DFT results

r²SCAN run on Ti₅Si₃ (titanium silicide) (P6₃/mcm), O at a vacancy trap on the Si sublattice, oxygen with 3 Ti in its first coordination shell finished: QTAIM atomic charge q(O) = -1.36 e, O Bader volume = 12.5 Å3
r²SCAN run on HfZrO₄ (hafnium zirconium oxide) (Pc), vacancy–tungsten defect pair (v_Hf–W_Hf), polar orthorhombic phase, Hf and Zr in alternate (001) planes, charge -2, atom: O with 2 Zr at 2.06 to 2.09 Å and 1 Hf at 2.12 Å, 2.3 Å from the defect finished: O Bader charge q (ground state) = -1.25 e, change in O Bader charge relative to the perfect crystal = 0.09 e
r2SCAN on r2SCAN+rVV10 geometries run on bare Pnma-NiSi(010) (shortest cell edge along b), O atom (bonded to O, and to Si of the surface; one of 2 alike) of intact adsorbed O3, θ = 0.89 nm⁻² (remark: the thin slab distorts; the surface is metastable, as it has a lower form; at best metastable, as a reacted form is lower) finished: ground-state QTAIM charge of O = -0.81 e, Bader charge on O in the core-hole state, including the charge of the hole = -0.56 e, gain in QTAIM electron population of the adsorbate due to the core hole (exaggerates the charge transfer) = 0.69, peak-to-peak variation of the initial-state oxygen 1s shift among like atoms = 0.10 eV
r2SCAN on r2SCAN+rVV10 geometries run on hydroxylated anatase TiO₂(001) at a terminal OH coverage of 4.7 nm⁻², O atom (in C6H15O3Ti; bonded to C and Ti, and to Ti of the surface) of the adsorbed product of the step O-Ti(OiPr)3* + H2O → O-Ti(OH)(OiPr)2* + iPrOH (earlier: Ti(OiPr)4 binds at O-H and loses OiPr as iPrOH), θ = 0.78 nm⁻² (remark: the real surface's full reconstruction is left out; the product may have lower forms) finished: ground-state QTAIM charge of O = -1.17 e, Bader charge on O in the core-hole state, including the charge of the hole = -0.73 e, gain in QTAIM electron population of the adsorbate due to the core hole (exaggerates the charge transfer) = 0.30
r²SCAN run on InGaZnO₄ (indium gallium zinc oxide) (P2/m), fluorine–tin defect pair (Fᵢ–Sn_Ga), 0 charge state, Ga and Zn arranged in ordered rows finished: mean Bader charge per atom for 3 O atoms lying 2.0 Å from the defect center = -1.29 e, mean Bader charge per atom for 2 Zn atoms lying 2.6 Å from the defect center = 1.38 e, q_Bader(O) for one atom 2.7 Å from the defect center = -1.30 e, q_Bader(O) for one atom 3.0 Å from the defect center = -1.29 e, mean Bader charge per atom for 3 O atoms lying 3.1 Å from the defect center = -1.27 e, mean Bader charge per atom for 2 In atoms lying 3.2 Å from the defect center = 1.94 e
r2SCAN on r2SCAN+rVV10 geometries run on clean wurtzite ZnO(101̄0), surface O atom (bonded to 3 Zn; level with the surface's top heavy atom; one of 8 alike) finished: ground-state QTAIM charge of O = -1.22 e, Bader charge on O in the core-hole state, including the charge of the hole = -0.76 e
r2SCAN on r2SCAN+rVV10 geometries run on O/TiN(111) (1 ML in bulk-continuation N sites, 1/3 of the O present as OH), surface O atom (bonded to H and 3 Ti; level with the surface's top heavy atom; one of 4 alike) (remark: an idealized termination) finished: ground-state QTAIM charge of O = -1.36 e, Bader charge on O in the core-hole state, including the charge of the hole = -0.88 e
r2SCAN on r2SCAN+rVV10 geometries run on pristine β-Ga₂O₃(010), surface O atom (bonded to Ga, and to Hf of the adsorbate; 0.8 Å above the adsorbate-free surface's top heavy atom) beside the adsorbed product of the step HfCl4 → HfCl3* + Cl*, θ = 0.73 nm⁻² (remark: the surface is metastable, as it has a lower form; the product may have lower forms) finished: ground-state QTAIM charge of O = -1.21 e, Bader charge on O in the core-hole state, including the charge of the hole = -0.72 e
r2SCAN on r2SCAN+rVV10 geometries run on hydroxylated monoclinic HfO₂(1̄11) surface (2.3 terminal OH/nm², 2.3 bridging OH/nm²), surface O atom (bonded to 3 Hf, and to Si of the adsorbate; 1.2 Å below the adsorbate-free surface's top heavy atom) beside intact adsorbed SiH4, θ = 0.76 nm⁻² finished: ground-state QTAIM charge of O = -1.52 e, Bader charge on O in the core-hole state, including the charge of the hole = -0.92 e
r2SCAN on r2SCAN+rVV10 geometries run on gaseous nitric acid (HNO3), O atom (bonded to N; one of 2 alike), free molecule finished: ground-state QTAIM charge of O = -0.43 e, Bader charge on O in the core-hole state, including the charge of the hole = -0.26 e
r²SCAN run on monoclinic ZrO2 (P21/c), F on O's site next to Ge on Zr's site, charge -1, on the O site with 3 Zr at 2.05 to 2.16 Å finished: q_Bader(O) for one atom 2.2 Å from the defect center = -1.30 e, q_Bader(O) for one atom 2.3 Å from the defect center = -1.31 e, q_Bader(O) for one atom 2.5 Å from the defect center = -1.31 e, q_Bader(Zr) for one atom 2.9 Å from the defect center = 2.67 e, q_Bader(O) for one atom 2.9 Å from the defect center = -1.33 e, q_Bader(O) for one atom 3.0 Å from the defect center = -1.32 e
r2SCAN on r2SCAN+rVV10 geometries run on SiO₂(101) (α-cristobalite, single SiOH: 4.9 nm⁻²), O atom (in AlCl3HHfO2; bonded to Al and Hf) of the adsorbed product of the step Al-O-H* + HfCl4 → Al-O-HfCl3* + HCl (earlier: AlMe3 monomer binds at O-H and loses Me as CH4, then H2O replaces the grafted group's Me with OH, releasing CH4 (twice)), θ = 0.61 nm⁻² (remark: the product may have lower forms) finished: ground-state QTAIM charge of O = -1.34 e, Bader charge on O in the core-hole state, including the charge of the hole = -0.77 e, gain in QTAIM electron population of the adsorbate due to the core hole (exaggerates the charge transfer) = 0.12
r2SCAN on r2SCAN+rVV10 geometries run on pristine ruthenium (0001) substrate, O atom (bonded to C; one of 3 alike) of intact adsorbed W(CO)6, θ = 0.99 nm⁻² (remark: at best metastable, as a reacted form is lower) finished: ground-state QTAIM charge of O = -1.12 e, peak-to-peak variation of the initial-state oxygen 1s shift among like atoms = 0.32 eV
r2SCAN on r2SCAN+rVV10 geometries run on (2×2) phase of fcc-site O on Ir(111) at 1/4 ML coverage, surface O atom (bonded to H and 2 Ir; 0.4 Å above the adsorbate-free surface's top heavy atom) beside the adsorbed product of the step RuCp2 → C10H9Ru* + H* (RuCp2 dissociates at a C-H bond of a ring), θ = 0.98 nm⁻² (remark: the product may have lower forms) finished: ground-state QTAIM charge of O = -1.05 e, Bader charge on O in the core-hole state, including the charge of the hole = -0.81 e
r2SCAN on r2SCAN+rVV10 geometries run on amorphous Al2O3 with 7.2 OH per nm², surface O atom (bonded to 2 Al, and to Ti of the adsorbate; 1.7 Å below the adsorbate-free surface's top heavy atom) beside intact adsorbed TiI4, coverage 0.90 per nm² (remark: one small patch, and a learned potential made the glass; the surface is metastable, as it has a lower form; partly dissociated, with a bond stretched by over 18%; a bond of the surface opens) finished: ground-state QTAIM charge of O = -1.50 e, Bader charge on O in the core-hole state, including the charge of the hole = -0.90 e
r2SCAN on r2SCAN+rVV10 geometries run on adsorbate-free In₂O₃(111) in the bixbyite structure, surface O atom (bonded to 3 In; level with the surface's top heavy atom; one of 3 alike) finished: ground-state QTAIM charge of O = -1.22 e, Bader charge on O in the core-hole state, including the charge of the hole = -0.78 e
r2SCAN on r2SCAN+rVV10 geometries run on bare W(110), O atom (bonded to H and C, and to W of the surface; donating an H bond to O) of intact adsorbed acetylacetone (enol), coverage 0.88 per nm² finished: ground-state QTAIM charge of O = -1.19 e, Bader charge on O in the core-hole state, including the charge of the hole = -1.00 e, gain in QTAIM electron population of the adsorbate due to the core hole (exaggerates the charge transfer) = 0.68
r²SCAN run on TiB2 (P6/mmm), interstitial O, most stable site, O next to 1 B finished: QTAIM atomic charge q(O) = -1.48 e, O Bader volume = 7.7 Å3
r2SCAN on r2SCAN+rVV10 geometries run on pristine cobalt (0001) substrate, O atom (in C5O5W; bonded to C, and to Co of the surface; O-C 1.21 Å, O-surface Co 2.15 Å) of reacted W(CO)6 (split into C5O5W (on Co) and CO (on Co)), θ = 1.19 nm⁻² (remark: other products may be lower) finished: ground-state QTAIM charge of O = -1.17 e, Bader charge on O in the core-hole state, including the charge of the hole = -0.77 e, gain in QTAIM electron population of the adsorbate due to the core hole (exaggerates the charge transfer) = 0.89
r²SCAN run on rutile GeO2 (P42/mnm), As on Ge's site next to N on O's site, charge 0 finished: q_Bader(O) for one atom 2.0 Å from the defect center = -1.24 e, mean Bader charge per atom for 2 O atoms lying 2.1 Å from the defect center = -1.25 e, q_Bader(Ge) for one atom 2.2 Å from the defect center = 2.51 e, q_Bader(O) for one atom 2.2 Å from the defect center = -1.24 e, q_Bader(Ge) for one atom 2.5 Å from the defect center = 2.53 e, q_Bader(O) for one atom 2.8 Å from the defect center = -1.22 e
r2SCAN on r2SCAN+rVV10 geometries run on bare RuAl(110) surface, O atom (in C5CrO5; bonded to C, and to Ru of the surface; one of 2 alike) of reacted Cr(CO)6 (split into C5CrO5 (on Al and Ru) and CO (on Al and Ru)), θ = 1.00 nm⁻² (remark: other products may be lower) finished: ground-state QTAIM charge of O = -1.10 e, Bader charge on O in the core-hole state, including the charge of the hole = -0.74 e, gain in QTAIM electron population of the adsorbate due to the core hole (exaggerates the charge transfer) = 0.88
r²SCAN run on Rh (Fm3̄m), oxygen in an interstitial position, supercell size: 108 sites finished: QTAIM atomic charge q(O) = -0.85 e, shortest O-Rh interatomic distance = 1.91 angstrom, coordination number of O = 4, relaxation volume = 11.9 Å3, isotropic part of the elastic dipole tensor = 20.9 eV
r2SCAN on r2SCAN+rVV10 geometries run on bare Si(100), with buckled dimers (p(2×2)), O atom (bonded to C, and to Si of the surface; O-C 1.31 Å, O-surface Si 1.83 Å) of intact adsorbed W(CO)6, coverage 0.85 per nm² (remark: at best metastable, as a reacted form is lower; less sure, as electrons probably drifted into a level that the hole pulls down) finished: Bader charge on O in the core-hole state, including the charge of the hole = -0.82 e, gain in QTAIM electron population of the adsorbate due to the core hole (exaggerates the charge transfer) = 0.36
r2SCAN on r2SCAN+rVV10 geometries run on Mo(110)-(2×1) with 0.5 ML of O in threefold hollow sites, surface O atom (bonded to 3 Mo, and to Al of the adsorbate; 0.2 Å above the adsorbate-free surface's top heavy atom; one of 2 alike) beside reacted AlMe3 (split into C2H6Al (on O) and CH3 (on Mo)), θ = 0.89 nm⁻² (remark: other products may be lower) finished: ground-state QTAIM charge of O = -1.33 e, Bader charge on O in the core-hole state, including the charge of the hole = -0.87 e, peak-to-peak variation of the initial-state oxygen 1s shift among like atoms = 0.11 eV